DFT results

Within rev-vdW-DF2, SnZrHfTe6 (P3m1, #156) is found to have an average volume per atom of 30.9 Å³/atom.
Within HSE, AlVCo (I4mm, #107) is found to have a mean density of states in a window of roughly ±0.2 eV centred on EF of 0.524 states/eV per atom and a mean Fermi velocity ⟨vF⟩ of 4.075 10⁵ m/s.
Within GGA-PBEsol, Sc2Al3SiGe (P-1) (+4.5% biaxial strain in the (001) plane, other dimensions held) is found to have a calculated band gap Eg of 0.00 eV.
AlNb8 (I4/mmm, #139) was studied in DFT-LDA, where its mean density of states in a window of roughly ±0.2 eV centred on EF equals 1.072 states/eV per atom.
Sn2LaKO6 (I-42m, #121) was studied in r2SCAN+rVV10, where its CBM effective mass equals 0.33 m_0.
Within MS1, Bi2TiAgTe4 (P2/m, #10) (pressure: 2 GPa) (remark: doubtful) is found to have a mean density of states in a window of roughly ±0.2 eV centred on EF of 0.547 states/eV per atom.
Within HSE06@PBE, Cs2SiF6 (cesium silicofluoride) (Fm-3m, #225) is found to have a calculated band gap Eg of 9.49 eV.
Within HSE, InCuAg (I4/mmm, #139) (remark: doubtful: it includes the strain energy of another functional's geometry) is found to have an enthalpy of formation of 0.04 eV/atom.
AlInIr4Mn2 (P4/mmm, #123) was studied in PET-OMat-S (machine-learned potential), where its bulk modulus equals 213 GPa.
Ag3ClI2 (Imm2, #44) was studied in r²SCAN, where its enthalpy of formation equals -0.47 eV/atom.
Within PET-MAD-S 1.6 (machine-learned potential), CdNa2SiSe4 (I-42m, #121) is found to have an average volume per atom of 28.0 Å³/atom.
ZrYBa2O6 (C2/m, #12) was studied in r²SCAN, where its mean density of states in a window of roughly ±0.2 eV centred on EF equals 1.022 states/eV per atom.
InAlGa4N6 (Cmmm, #65) (uniaxial ε_[001] = +1.6%, ε⊥ = 0) was studied in HSE, where its lowest zone-centre optic mode frequency (negative when imaginary) equals -88.00 1/cm.
ScYLi2Te4 (P-1, #2) was studied in SevenNet-l3i5 (machine-learned potential), where its GH equals 20.35 GPa, its E_VRH equals 52.51 GPa, its Γ-point frequency of the computational cell's topmost phonon branch equals 238.1 1/cm, its energy relative to the P2/m ordering equals 29.06 meV atom⁻¹, its isotropic Poisson ratio (VRH) equals 0.290 and its aggregate compressional wave velocity VP equals 3.707 km s⁻¹.
Within SevenNet-l3i5 (machine-learned potential), Ir5Ni4 (I4/mmm) is found to have a lowest zone-centre optic mode frequency (negative when imaginary) of 88.50 1/cm.
Within mBEEF, Zn2Ni4Y3 (C2/m, #12) is found to have a mean density of states in a window of roughly ±0.2 eV centred on EF of 0.558 states/eV per atom.